Relaxed structures from a DFT study of these cases:
- a Ga dangling bond (backed by three N) with added F near the interface of HfO2 on GaN(0001)
- a Ga dangling bond (backed by three N) near the interface of HfO2 on GaN(0001)

They can include metastable forms and reference structures, such as a clean host or a free molecule. Learned potentials proposed many of the starting structures, and made any amorphous part.

A periodic cell (FGa75H4Hf36N75O73, charge +1), relaxed in r2SCAN:
264
Lattice="11.4785 0 0 -0.4415 11.47 0 0.3635 -0.1144 23.3649" pbc="T T T"
N 6.717 0.417 0.081
N 8.95 2.598 0.084
N 5.776 3.367 0.083
N 2.58 3.955 0.078
N 10.979 4.718 0.117
N 4.89 6.372 0.105
N 1.833 7.023 0.081
N 10.244 7.876 0.069
N 1.006 10.277 0.074
N 0.558 1.583 0.183
N 7.986 5.624 0.222
N 6.991 8.63 0.194
N 4.164 9.341 0.214
N 9.324 10.92 0.317
N 3.672 0.974 0.368
Ga 4.368 4.565 0.708
Ga 0.556 8.444 0.661
Ga 8.813 9.072 0.714
Ga 8.483 0.845 0.781
Ga 10.728 2.92 0.825
Ga 7.543 3.782 0.774
Ga 1.269 5.258 0.753
Ga 9.81 6.108 0.775
Ga 5.842 10.08 0.829
Ga 2.794 10.597 0.769
Ga 5.393 1.624 0.873
Ga 2.241 2.2 0.88
Ga 6.623 6.855 0.93
Ga 3.538 7.593 0.86
Ga -0.347 11.377 0.976
N 0.533 8.457 2.617
N 7.566 3.794 2.749
N 4.455 4.565 2.712
N 1.414 5.26 2.677
N 9.694 6.076 2.689
N 8.876 9.134 2.714
N 8.47 0.757 2.751
N 5.381 1.533 2.806
N 2.271 2.237 2.821
N 10.677 3 2.789
N 6.652 6.855 2.837
N 3.581 7.619 2.793
N 5.829 9.972 2.786
N 2.742 10.668 2.759
N -0.381 11.419 2.873
Ga 6.718 0.264 3.431
Ga 3.617 0.969 3.412
Ga 8.908 2.529 3.417
Ga 5.801 3.323 3.4
Ga 2.709 4.037 3.389
Ga 11.091 4.822 3.415
Ga 8.003 5.573 3.41
Ga 4.884 6.329 3.426
Ga 1.792 7.096 3.4
Ga 10.236 7.869 3.373
Ga 7.137 8.656 3.413
Ga 4.064 9.404 3.404
Ga 0.989 10.14 3.408
Ga 9.309 10.901 3.418
Ga 0.503 1.746 3.469
F 0.058 6.613 4.165
N 6.699 0.241 5.373
N 3.601 0.987 5.361
N 0.499 1.734 5.407
N 8.889 2.514 5.379
N 5.805 3.31 5.353
N 2.707 4.06 5.353
N 11.073 4.719 5.44
N 8.02 5.589 5.369
N 4.935 6.351 5.372
N 1.925 7.136 5.433
N 10.141 7.953 5.42
N 7.116 8.656 5.37
N 4.06 9.415 5.361
N 0.954 10.145 5.368
N 9.314 10.938 5.374
Ga 8.452 0.743 6.029
Ga 5.368 1.516 5.978
Ga 2.268 2.27 5.989
Ga 7.578 3.809 6.002
Ga 4.47 4.579 5.995
Ga 1.368 5.342 6.011
Ga 9.793 6.108 6.015
Ga 6.695 6.871 6.014
Ga 3.634 7.643 6.047
Ga 0.489 8.36 6.019
Ga 5.803 9.933 6.014
Ga 2.716 10.669 6
Ga 11.091 11.416 6.008
Ga 10.647 2.994 6.077
Ga 8.853 9.184 6.069
N 5.384 1.492 7.915
N 2.277 2.266 7.932
N 4.489 4.572 7.936
N 2.716 10.672 7.946
N 11.535 -0.027 7.96
N 8.464 0.722 7.98
N 10.667 3.022 8.044
N 7.587 3.797 7.953
N 1.383 5.329 7.986
N 9.778 6.099 7.986
N 6.683 6.875 7.975
N 3.604 7.631 8.001
N 0.487 8.377 7.986
N 8.877 9.168 8.019
N 5.803 9.914 7.961
Ga 3.619 0.997 8.545
Ga 5.808 3.274 8.541
Ga 6.692 0.215 8.604
Ga 0.537 1.736 8.621
Ga 8.887 2.498 8.611
Ga 2.73 4.045 8.558
Ga 11.098 4.837 8.646
Ga 8.009 5.591 8.597
Ga 4.919 6.348 8.62
Ga 1.828 7.116 8.614
Ga 4.049 9.413 8.621
Ga 0.941 10.172 8.578
Ga 10.194 7.88 8.656
Ga 7.12 8.66 8.665
Ga 9.354 10.932 8.672
N 6.698 0.201 10.545
N 3.642 1.007 10.465
N 5.813 3.255 10.462
N 2.765 4.034 10.492
N 7.977 5.584 10.543
N 0.933 10.195 10.51
N 0.568 1.758 10.589
N 8.888 2.479 10.575
N 4.883 6.352 10.579
N 1.799 7.115 10.6
N 10.182 7.879 10.617
N 7.111 8.679 10.612
N 4.029 9.419 10.568
N 9.377 10.935 10.63
N 11.104 4.853 10.66
Ga 2.371 2.266 11.144
Ga 10.672 3.026 11.088
Ga 7.544 3.783 11.067
Ga 4.525 4.526 11.137
Ga 1.467 5.276 11.148
Ga 0.465 8.445 11.133
Ga 2.703 10.72 11.095
Ga 8.437 0.667 11.196
Ga 5.393 1.496 11.168
Ga 6.67 6.891 11.165
Ga 3.564 7.655 11.204
Ga 11.579 -0.024 11.28
Ga 9.701 6.116 11.309
Ga 5.765 9.945 11.296
Ga 8.877 9.157 11.371
O 10.595 2.802 12.938
O 7.507 3.667 12.93
H 8.858 9.243 12.92
O 2.492 11.042 12.869
O 5.365 1.292 12.967
O 2.507 2.396 13.033
O 4.815 4.222 12.955
O 2.071 5.266 12.954
O 6.414 6.897 13.001
O 0.625 8.63 13.004
O 0.326 0.082 13.147
O 8.3 0.606 13.112
O 9.239 6.229 13.078
O 3.389 7.87 13.085
O 5.623 9.937 13.148
Hf 8.812 2.467 13.915
Hf 1.536 7.046 13.895
Hf 0.697 1.937 13.998
Hf 6.458 5.101 14.098
Hf 3.919 0.834 14.17
Hf 5.138 8.037 14.191
Hf 3.357 4.348 14.347
Hf 1.231 10.199 14.343
O 4.709 6.031 14.62
O 11.441 5.983 14.682
Hf 6.879 11.083 14.651
Hf 9.433 6.187 15.015
O 6.825 9.001 14.968
O 8.938 4.108 15.062
O 1.884 0.814 15.165
O 1.485 3.416 15.212
O 3.089 10.447 15.161
O 10.462 1.847 15.375
O 2.42 5.918 15.435
O 5.562 0.402 15.547
O 7.756 1.704 15.533
O 3.983 2.545 15.454
O 1.457 8.279 15.484
O 7.437 6.333 15.581
O 6.04 4.1 15.787
O -0.146 10.166 15.806
O 8.555 10.722 15.87
O 4.301 8.382 16.115
O 9.701 7.945 16.224
Hf 0.698 4.957 16.333
Hf 7.84 8.837 16.646
Hf 10.709 0.18 16.675
Hf 6.011 2.228 16.704
Hf 4.196 10.396 16.846
Hf 9.367 3.14 16.911
O 9.986 5.262 16.856
Hf 2.522 2.213 17.034
Hf 2.987 7.141 17.002
O 6.246 10.184 17.11
Hf -0.003 8.595 17.179
O 4.661 5.868 17.307
O 2.424 4.349 17.376
Hf 6.693 5.463 17.418
O 0.842 1.209 17.548
O 0.72 6.602 17.527
O 7.542 3.446 17.596
O 11.386 3.618 17.629
O 3.552 0.516 17.694
O 6.903 7.509 17.906
O 2.064 8.916 17.853
O 9.803 1.433 18.048
O 4.431 2.834 18.094
O 10.65 10.207 18.201
O 6.112 0.926 18.354
O 8.207 9.584 18.652
Hf 3.84 4.736 18.782
O 8.424 5.79 18.813
O 4.438 9.833 18.834
Hf 10.405 5.612 18.861
O 3.086 6.74 19.073
O 10.387 7.65 19.116
Hf 6.386 10.575 19.144
Hf 11.529 2.257 19.189
O 5.878 4.845 19.242
O 2.162 2.673 19.32
Hf 4.303 1.149 19.612
O 10.059 3.707 19.639
Hf 7.94 7.593 19.692
Hf 2.853 8.963 19.701
Hf 9.641 10.49 19.946
O 11.379 0.583 20.328
O 2.34 10.767 20.308
O 8.349 0.173 20.422
O 6.451 8.927 20.423
O 5.696 0.054 20.736
O 5.526 2.51 20.694
O 1.356 5.116 20.654
O 1.335 7.914 20.798
O 3.9 4.719 20.94
O 9.033 8.765 21.004
Hf 6.154 4.406 21.143
O 10.07 5.894 21.067
O 3.99 7.958 21.128
O 6.894 6.464 21.16
O 11.173 9.875 21.23
O 11.691 2.863 21.291
O 7.922 3.404 21.268
Hf 2.622 6.451 21.346
Hf 10.832 7.844 21.276
O 2.958 1.489 21.363
Hf 2.157 3.354 21.395
Hf 7.073 1.331 21.479
Hf 1.439 -0.035 21.598
Hf 9.985 3.921 21.66
Hf 5.788 8.019 22.022
H 8.214 5.733 22.596
H 3.987 0.96 22.713
H 9.791 10.808 22.67

A periodic cell (FGa75H4Hf36N75O73, charge +2, net moment 1 μB), relaxed in r2SCAN:
264
Lattice="11.4785 0 0 -0.4415 11.47 0 0.3635 -0.1144 23.3649" pbc="T T T"
N 6.729 0.454 0.048
N 10.294 7.952 0.031
N 8.954 2.683 0.093
N 5.785 3.441 0.11
N 1.029 10.309 0.06
N 0.626 1.702 0.156
N 2.641 4.008 0.199
N 8.023 5.66 0.205
N 4.916 6.433 0.157
N 1.938 7.147 0.163
N 7.04 8.666 0.186
N 4.206 9.404 0.187
N 3.677 1.038 0.309
N 9.364 11.006 0.262
Ga 8.488 0.897 0.736
Ga 9.784 6.255 0.747
Ga 0.601 8.483 0.667
Ga 8.85 9.151 0.669
Ga 2.834 10.646 0.72
Ga 5.409 1.678 0.84
Ga 10.734 2.936 0.794
Ga 7.544 3.837 0.796
Ga 4.414 4.627 0.778
N 11.079 4.823 0.816
Ga 1.454 5.391 0.805
Ga 5.874 10.109 0.818
Ga 2.296 2.259 0.94
Ga 6.658 6.905 0.95
Ga 3.62 7.696 0.92
Ga -0.294 11.446 0.913
N 8.431 0.745 2.699
N 9.678 6.349 2.73
N 0.548 8.412 2.695
N 8.885 9.226 2.684
N 2.765 10.712 2.731
N 5.404 1.577 2.781
N 7.608 3.862 2.766
N 4.471 4.612 2.77
Ga 11.155 5.186 2.804
N 1.542 5.462 2.799
N 3.647 7.697 2.844
N 5.848 9.994 2.775
N -0.337 11.348 2.812
N 2.292 2.284 2.865
N 10.633 2.653 2.879
N 6.686 6.887 2.854
Ga 6.699 0.271 3.413
Ga 3.655 1.006 3.413
Ga 8.75 2.46 3.441
Ga 5.81 3.37 3.401
Ga 2.715 4.097 3.439
Ga 8.048 5.64 3.44
Ga 4.917 6.378 3.446
Ga 1.885 7.212 3.433
Ga 10.233 8.043 3.377
Ga 7.16 8.702 3.394
Ga 4.099 9.477 3.407
Ga 1.036 10.134 3.402
Ga 9.322 10.965 3.38
Ga 0.632 1.563 3.5
N 10.814 3.671 3.812
N 9.348 10.965 5.343
N 6.712 0.246 5.358
N 3.636 1.013 5.361
N 0.572 1.69 5.411
N 8.836 2.499 5.378
N 5.828 3.329 5.354
N 2.717 4.08 5.395
N 8.05 5.612 5.392
N 4.931 6.378 5.394
N 1.862 7.177 5.395
N 10.244 7.961 5.358
N 7.158 8.67 5.362
N 4.078 9.446 5.365
N 0.99 10.167 5.366
F 11.188 5.137 5.737
Ga 10.655 2.937 5.832
Ga 8.455 0.72 6.037
Ga 5.402 1.525 5.981
Ga 2.314 2.272 6.013
Ga 7.585 3.824 6.022
Ga 4.522 4.588 6.011
Ga 6.682 6.906 6.025
Ga 3.641 7.69 6.03
Ga 8.895 9.217 6.034
Ga 5.832 9.94 6.014
Ga 2.749 10.7 6.006
Ga 11.119 11.401 6.026
Ga 1.629 5.449 6.124
Ga 9.649 6.33 6.118
Ga 0.526 8.419 6.052
N 5.407 1.502 7.913
N 2.304 2.28 7.94
N 10.695 3.08 7.862
N 4.512 4.584 7.944
N 2.735 10.683 7.948
N 11.547 -0.015 7.963
N 8.486 0.728 7.973
N 7.603 3.817 7.954
N 1.428 5.357 8.018
N 9.778 6.142 8.01
N 6.692 6.891 7.979
N 3.603 7.642 7.982
N 0.502 8.393 7.998
N 8.905 9.173 7.988
N 5.827 9.921 7.959
Ga 3.642 1.003 8.544
Ga 8.929 2.521 8.547
Ga 5.826 3.279 8.545
Ga 6.711 0.224 8.602
Ga 0.536 1.774 8.562
Ga 2.767 4.044 8.583
Ga 11.111 4.85 8.602
Ga 7.999 5.605 8.616
Ga 4.924 6.366 8.623
Ga 4.07 9.424 8.616
Ga 0.961 10.197 8.582
Ga 1.846 7.155 8.658
Ga 10.211 7.921 8.692
Ga 7.141 8.674 8.665
Ga 9.364 10.939 8.665
N 6.716 0.196 10.538
N 3.659 0.998 10.458
N 0.566 1.766 10.544
N 8.915 2.48 10.519
N 5.825 3.254 10.459
N 2.785 4.027 10.501
N 7.985 5.58 10.543
N 0.945 10.19 10.504
N 11.117 4.852 10.619
N 4.892 6.351 10.582
N 1.81 7.116 10.619
N 10.193 7.885 10.632
N 7.128 8.671 10.616
N 4.047 9.41 10.563
N 9.383 10.928 10.62
Ga 7.565 3.77 11.043
Ga 5.411 1.491 11.149
Ga 2.379 2.251 11.117
Ga 10.681 3.03 11.067
Ga 4.545 4.522 11.148
Ga 1.482 5.267 11.142
Ga 0.477 8.447 11.142
Ga 2.719 10.709 11.074
Ga 11.587 -0.026 11.243
Ga 8.453 0.671 11.178
Ga 6.682 6.883 11.177
Ga 3.581 7.652 11.217
Ga 9.711 6.111 11.293
Ga 5.783 9.94 11.295
Ga 8.884 9.159 11.383
O 5.395 1.255 12.943
O 10.587 2.789 12.918
O 7.508 3.62 12.899
O 2.089 5.235 12.946
H 8.86 9.251 12.932
O 2.488 10.992 12.851
O 2.512 2.32 13.001
O 4.826 4.187 12.963
O 6.414 6.83 13.011
O 0.622 8.596 13.007
O 0.328 0.04 13.117
O 8.304 0.589 13.108
O 9.227 6.21 13.055
O 3.391 7.836 13.096
O 5.64 9.906 13.149
Hf 0.69 1.89 13.939
Hf 8.815 2.441 13.906
Hf 1.522 6.998 13.891
Hf 3.951 0.766 14.113
Hf 6.475 5.036 14.115
Hf 5.134 7.969 14.199
Hf 1.228 10.149 14.331
Hf 3.371 4.314 14.357
O 11.412 5.934 14.647
O 4.714 5.984 14.639
Hf 6.899 11.014 14.639
O 8.824 4.094 15.04
Hf 9.399 6.175 14.992
O 6.829 8.945 14.956
O 1.468 3.375 15.112
O 3.091 10.391 15.129
O 1.878 0.786 15.169
O 10.458 1.822 15.353
O 4.019 2.46 15.402
O 2.398 5.872 15.426
O 5.583 0.334 15.522
O 1.43 8.241 15.476
O 7.755 1.693 15.568
O 7.402 6.315 15.622
O 5.97 4.058 15.809
O -0.13 10.155 15.807
O 8.573 10.672 15.875
O 4.275 8.297 16.122
O 9.695 7.908 16.214
Hf 0.663 4.866 16.275
Hf 10.693 0.158 16.667
Hf 6.007 2.159 16.693
Hf 7.814 8.739 16.651
O 9.932 5.235 16.786
Hf 4.207 10.308 16.805
Hf 2.532 2.066 16.879
Hf 9.282 3.085 16.907
Hf 2.946 7.047 17.022
O 6.265 10.138 17.082
O 2.405 4.15 17.242
Hf 0.005 8.552 17.157
Hf 6.564 5.425 17.444
O 4.533 5.774 17.355
O 0.718 6.509 17.463
O 7.466 3.412 17.613
O 11.279 3.606 17.605
O 3.528 0.369 17.656
O 0.873 1.256 17.654
O 6.811 7.476 17.94
O 2.051 8.819 17.872
O 9.773 1.398 18.019
O 4.226 2.647 18.191
O 10.667 10.187 18.18
O 6.117 0.882 18.351
O 8.228 9.504 18.632
Hf 10.314 5.584 18.747
Hf 3.64 4.565 18.835
O 8.353 5.773 18.757
O 4.456 9.773 18.805
O 2.936 6.566 19.148
O 10.482 7.589 19.069
Hf 6.415 10.502 19.107
Hf 11.499 2.339 19.229
O 5.73 4.708 19.247
Hf 4.305 0.959 19.602
O 1.801 3.389 19.567
O 9.905 3.685 19.552
Hf 7.898 7.541 19.727
Hf 2.88 8.884 19.698
Hf 9.669 10.458 19.912
O 11.398 0.597 20.322
O 2.441 10.708 20.322
O 8.36 0.118 20.381
O 6.483 8.898 20.436
O 5.716 -0.071 20.715
O 5.422 2.382 20.773
O 1.396 7.912 20.838
O 3.784 4.664 21.004
O 9.97 5.876 21.026
O 9.084 8.708 20.956
O 2.776 1.54 21.093
O 4.045 7.952 21.107
O 11.222 9.826 21.135
O 7.793 3.3 21.198
Hf 5.98 4.316 21.15
O 6.835 6.395 21.155
Hf 10.889 7.777 21.223
Hf 7.049 1.239 21.433
O 11.419 2.92 21.386
Hf 1.468 -0.09 21.525
Hf 9.709 3.914 21.535
Hf 2.674 6.442 21.453
Hf 1.925 3.371 21.62
O 1.154 5.254 21.579
Hf 5.797 8.022 22.053
H 8.178 5.797 22.596
H 9.808 10.912 22.613
H 3.992 1.052 22.66

A periodic cell (FGa75H4Hf36N75O73, charge +3), relaxed in r2SCAN:
264
Lattice="11.4785 0 0 -0.4415 11.47 0 0.3635 -0.1144 23.3649" pbc="T T T"
N 10.287 7.968 0.025
N 6.744 0.453 0.068
N 0.654 1.638 0.111
N 8.937 2.681 0.08
N 5.776 3.43 0.12
N 4.908 6.422 0.15
N 1.036 10.287 0.065
N 2.625 3.995 0.204
N 7.994 5.66 0.182
N 1.933 7.131 0.167
N 7.037 8.664 0.189
N 4.211 9.391 0.201
N 3.69 1.017 0.304
N 9.364 11.009 0.281
Ga 10.768 2.92 0.583
Ga 8.499 0.907 0.742
Ga 9.748 6.273 0.691
Ga 0.601 8.467 0.661
Ga 8.842 9.156 0.669
Ga 2.836 10.626 0.717
Ga 5.415 1.667 0.843
Ga 7.534 3.84 0.774
Ga 4.4 4.621 0.768
N 11.036 4.821 0.76
Ga 1.423 5.378 0.779
Ga 5.877 10.108 0.815
Ga 2.305 2.232 0.916
Ga 6.638 6.907 0.945
Ga 3.614 7.681 0.915
Ga -0.285 11.409 0.922
N 8.501 0.815 2.729
N 10.895 2.623 2.729
Ga 11.051 5.181 2.721
N 9.624 6.37 2.693
N 0.54 8.373 2.691
N 8.877 9.239 2.69
N 2.772 10.69 2.733
N 5.423 1.572 2.787
N 7.577 3.893 2.757
N 4.435 4.609 2.767
N 1.448 5.397 2.817
N 3.617 7.673 2.845
N 5.858 10.006 2.778
N -0.317 11.287 2.822
N 2.317 2.245 2.85
N 6.654 6.9 2.851
Ga 6.722 0.274 3.42
Ga 3.684 0.974 3.414
Ga 5.768 3.377 3.401
Ga 2.687 4.068 3.434
Ga 8.011 5.671 3.439
Ga 4.895 6.372 3.449
Ga 1.855 7.159 3.43
Ga 10.223 8.041 3.369
Ga 7.156 8.704 3.398
Ga 4.102 9.455 3.405
Ga 1.057 10.076 3.406
Ga 9.343 10.959 3.4
Ga 0.727 1.445 3.536
Ga 8.622 2.519 3.512
N 10.741 3.528 3.599
N 6.731 0.249 5.36
N 3.644 0.998 5.361
N 0.577 1.686 5.417
N 8.866 2.53 5.399
N 5.833 3.324 5.353
N 2.715 4.06 5.389
N 8.044 5.611 5.386
N 4.928 6.367 5.394
N 1.849 7.145 5.392
N 10.247 7.936 5.351
N 7.161 8.666 5.362
N 4.084 9.43 5.364
N 0.998 10.149 5.37
N 9.359 10.958 5.357
F 11.148 4.992 5.662
Ga 10.675 2.895 5.931
Ga 5.408 1.518 5.988
Ga 2.332 2.259 6.029
Ga 7.572 3.843 6.049
Ga 4.517 4.582 6.015
Ga 6.676 6.907 6.031
Ga 3.633 7.673 6.032
Ga 8.898 9.2 6.04
Ga 5.836 9.934 6.017
Ga 2.758 10.683 6.013
Ga 11.13 11.378 6.046
Ga 8.468 0.71 6.053
Ga 1.613 5.419 6.119
Ga 9.653 6.305 6.112
Ga 0.526 8.399 6.056
N 5.412 1.495 7.916
N 2.308 2.267 7.949
N 10.7 3.055 7.904
N 4.51 4.575 7.945
N 11.554 -0.027 7.972
N 8.492 0.723 7.978
N 7.604 3.809 7.966
N 1.419 5.34 8.009
N 9.787 6.123 8
N 6.694 6.883 7.979
N 3.601 7.63 7.981
N 0.504 8.381 7.997
N 8.91 9.162 7.99
N 5.83 9.915 7.958
N 2.74 10.673 7.95
Ga 6.713 0.215 8.61
Ga 3.649 0.99 8.554
Ga 0.551 1.751 8.596
Ga 8.922 2.51 8.577
Ga 5.822 3.272 8.557
Ga 2.767 4.035 8.592
Ga 11.114 4.84 8.625
Ga 8.002 5.602 8.623
Ga 4.924 6.357 8.629
Ga 4.073 9.412 8.62
Ga 0.969 10.181 8.591
Ga 1.846 7.141 8.66
Ga 10.216 7.908 8.694
Ga 7.144 8.667 8.67
Ga 9.37 10.927 8.677
N 6.721 0.191 10.54
N 3.665 0.99 10.463
N 8.916 2.475 10.534
N 5.825 3.249 10.466
N 2.787 4.021 10.507
N 7.989 5.577 10.545
N 0.949 10.182 10.509
N 0.572 1.757 10.562
N 11.121 4.846 10.627
N 4.895 6.344 10.583
N 1.813 7.107 10.617
N 10.197 7.876 10.631
N 7.132 8.666 10.616
N 4.051 9.403 10.564
N 9.387 10.922 10.626
Ga 2.388 2.244 11.129
Ga 10.684 3.024 11.079
Ga 7.564 3.768 11.051
Ga 0.48 8.44 11.147
Ga 2.724 10.7 11.082
Ga 8.456 0.663 11.19
Ga 5.417 1.485 11.157
Ga 4.546 4.519 11.159
Ga 1.487 5.261 11.156
Ga 6.684 6.88 11.181
Ga 3.584 7.646 11.22
Ga 11.591 -0.037 11.258
Ga 9.714 6.106 11.3
Ga 5.786 9.934 11.297
Ga 8.888 9.151 11.388
O 10.59 2.798 12.926
O 7.506 3.624 12.902
H 8.867 9.244 12.935
O 2.487 10.995 12.854
O 5.405 1.252 12.95
O 2.521 2.314 13.007
O 4.83 4.192 12.973
O 2.098 5.241 12.955
O 6.415 6.834 13.013
O 0.623 8.6 13.009
O 0.328 0.042 13.126
O 8.309 0.595 13.113
O 9.222 6.214 13.056
O 3.394 7.841 13.097
O 5.643 9.909 13.148
Hf 0.694 1.898 13.944
Hf 8.816 2.449 13.909
Hf 1.528 7.007 13.896
Hf 3.951 0.775 14.113
Hf 6.484 5.043 14.12
Hf 5.137 7.976 14.202
Hf 1.227 10.157 14.336
Hf 3.384 4.327 14.375
O 11.413 5.945 14.644
O 4.719 5.995 14.645
Hf 6.894 11.023 14.638
O 8.813 4.109 15.037
Hf 9.4 6.191 14.993
O 6.828 8.957 14.96
O 1.472 3.387 15.107
O 3.092 10.403 15.13
O 1.876 0.794 15.177
O 10.456 1.835 15.356
O 4.024 2.466 15.408
O 2.4 5.889 15.434
O 5.585 0.345 15.524
O 1.43 8.251 15.483
O 7.756 1.708 15.573
O 7.403 6.329 15.626
O 5.963 4.073 15.815
O -0.133 10.168 15.811
O 8.571 10.687 15.877
O 4.274 8.311 16.126
O 9.696 7.922 16.219
Hf 0.665 4.875 16.269
Hf 10.686 0.17 16.667
Hf 6.013 2.173 16.693
Hf 7.815 8.757 16.654
O 9.93 5.244 16.78
Hf 4.21 10.323 16.803
Hf 2.534 2.071 16.879
Hf 9.28 3.101 16.902
Hf 2.943 7.07 17.024
O 6.266 10.153 17.087
O 2.412 4.159 17.232
Hf 0.002 8.572 17.161
Hf 6.568 5.445 17.442
O 4.531 5.798 17.36
O 0.703 6.516 17.473
O 7.468 3.433 17.614
O 11.279 3.611 17.588
O 3.529 0.379 17.656
O 0.873 1.269 17.663
O 6.813 7.496 17.945
O 2.047 8.835 17.88
O 9.774 1.415 18.025
O 4.214 2.657 18.206
O 10.671 10.211 18.187
O 6.12 0.902 18.355
O 8.231 9.528 18.634
Hf 10.327 5.617 18.729
Hf 3.64 4.582 18.82
O 8.36 5.795 18.751
O 4.456 9.806 18.813
O 10.473 7.62 19.069
Hf 6.419 10.525 19.109
Hf 11.498 2.352 19.217
O 5.727 4.724 19.243
O 2.929 6.578 19.157
O 9.924 3.718 19.549
Hf 4.309 0.968 19.599
O 1.776 3.425 19.556
Hf 7.909 7.564 19.722
Hf 2.879 8.922 19.702
Hf 9.669 10.492 19.913
O 11.398 0.634 20.34
O 2.445 10.736 20.335
O 8.362 0.147 20.384
O 6.486 8.917 20.436
O 5.725 -0.052 20.728
O 5.425 2.398 20.776
O 1.392 7.942 20.836
O 3.772 4.673 20.998
O 9.962 5.917 21.021
O 9.083 8.745 20.957
O 2.781 1.57 21.076
Hf 5.97 4.331 21.138
O 6.837 6.411 21.15
O 4.04 7.981 21.111
O 11.218 9.864 21.147
O 7.786 3.33 21.195
Hf 10.886 7.817 21.214
Hf 7.051 1.259 21.44
O 11.413 2.963 21.442
Hf 2.669 6.464 21.425
Hf 1.467 -0.055 21.538
Hf 9.691 3.964 21.508
Hf 1.945 3.398 21.59
O 1.156 5.277 21.591
Hf 5.798 8.03 22.038
H 8.12 5.801 22.579
H 9.811 10.914 22.631
H 4.021 1.027 22.654
